Computed values

Task: estimate the ωB97X-D3(BJ) result for gaseous AsFCl2⁻ (doublet, anion of: dichlorofluoroarsine).
Answer: zero point energy (ZPE) 0.094 eV

Task: estimate the binary-encounter-Bethe (BEB) theory on Hartree-Fock orbitals with an ωB97M-V threshold result for gaseous MoCl2(PMe3)2 (name: dichlorobis(trimethylphosphine)molybdenum) (remark: not checked against measurements; Hartree-Fock's electronic state may differ from DFT's; a ground state's spin is unsure).
Answer: 8 eV total electron ionisation (EI) cross-section 0.170 Å², 10 eV total electron ionisation (EI) cross-section 0.643 Å², 12 eV total electron ionisation (EI) cross-section 2.17 Å², 15 eV total electron ionisation (EI) cross-section 6.21 Å², 20 eV total electron ionisation (EI) cross-section 14.5 Å² and 30 eV total electron ionisation (EI) cross-section 26.0 Å²